First-principles data

With SevenNet-0 (machine-learned potential), we obtain for AgAlSnSe$_{4}$ (#74) a K$_{0}$ of 56 GPa.
With r²SCAN, we obtain for Ni$_{2}$AgAl$_{3}$ (#123) a K$_{0}$ of 142 GPa.
With PET-OMat-S (machine-learned potential), we obtain for Ti4Nb2Ni9 (Cm) a K$_{0}$ of 168 GPa.
With r²SCAN, we obtain for wurtzite SiGe a K$_{0}$ of 84 GPa.